DFT results

According to r2SCAN, an In atom (with a share of the trapped electrons; neighbours O at 2.08, 2.13, 2.17 and 2.59 Å; nearest metal In at 2.89 Å; 1.43 Å from the defect) at an O vacancy with one H 3.3 Å away (charge -1; as H on metal; the missing O was bonded to 3 In; the metals nearest to the vacant site are In at 1.4 Å, In at 1.9 Å, In at 2.3 Å, In at 3.1 Å and In at 3.8 Å) in amorphous In2O3 (remark: such values missed their lab check, which had only other elements; a learned potential made the glass; metals trap two of the electrons, and in HSE06 such forms are almost never as stable as charge +1) has a quadrupole coupling constant C_Q of ¹¹⁵In of 245 MHz and an EFG asymmetry parameter η of 0.68.
According to LAK on r2SCAN geometries, an In atom (bonded to 6 O; 3.66 Å from the defect) at interstitial H (charge -1; as H on metal; nearest metals Zn at 1.9 Å, In at 2.0 Å, Zn at 2.1 Å, Zn at 2.8 Å and In at 3.3 Å) in amorphous In-Zn oxide (In:Zn = 2:1) (remark: such values missed their lab check, which had only other elements; a learned potential made the glass; usually not the lowest form at this charge) has a quadrupole coupling constant C_Q of ¹¹⁵In of -265 MHz.